Zr7SnO16 (space group P1) was studied in HSE06, where its computed band gap equals 5.01 eV.
BeIr2O4 (space group Pnma) was studied in HSE06, where its magnetic moment equals 0.00 μB/atom.
SrSi6N8 (space group Imm2) was studied in HSE06, where its computed least direct gap equals 4.86 eV.
Mn4NiTe2 (space group I4/mcm) was studied in r2SCAN, where its shear modulus equals 17 GPa and its Young's modulus equals 46 GPa.
Within HSE06, ilmenite-type MgSnO3 is found to have a magnetic moment of 0.00 μB/atom.
Al17P18H3 (space group R3m) was studied in the study of doping limits (r2SCAN, against HSE06's band edges), where its p-type doping limit above the valence-band top equals 1.32 eV, its n-type doping limit below the conduction-band bottom equals 0.77 eV and its lower doping limit equals 0.77 eV.
Within r2SCAN+rVV10, Ni2P (space group P-62m) is found to have a magnetic moment of 0.00 μB/atom.
Li3SrSiO3N (space group P-1) was studied in r2SCAN+U, at the ground state's structure, where its estimated depth of Ce³⁺'s 5d level below the conduction band equals 1.67 eV.